Computed values

Te2 Zr1 [C2/m, no. 12], (010) slab, film 7.7 angstroms in thickness | r2SCAN | mean nearest-neighbor separation 2.830 angstrom | height difference between the highest and lowest nuclei in the film 6.770 angstrom | shortest interatomic distance d_min 2.739 angstrom